First-principles data

We ran PBEsol on HSE06 geometries on the (In_{Hf} + Ta_{Hf}) complex in monoclinic HfO2 (charge +1, spin 1/2, about C1 symmetry) and found that its summed spin population Σρ(Hf) is -0.04 electrons, its summed spin population Σρ(In) is 0.00 electrons, its summed spin population Σρ(O) is 1.05 electrons and its summed spin population Σρ(Ta) is 0.00 electrons. We ran r2SCAN on HSE06 geometries on the (La_{Zr} + Sr_{Hf}) complex in ordered Hf0.5Zr0.5O2 (space group No. 7) (polar orthorhombic phase, Hf and Zr in alternate (001) planes, charge 0, spin 1/2, about C1 symmetry) (remark: the defect's images may have set the spin's place) and found that its summed spin population Σρ(Hf) is -0.01 electrons, its summed spin population Σρ(La) is 0.01 electrons, its summed spin population Σρ(O) is 1.03 electrons, its summed spin population Σρ(Sr) is 0.00 electrons and its summed spin population Σρ(Zr) is -0.03 electrons.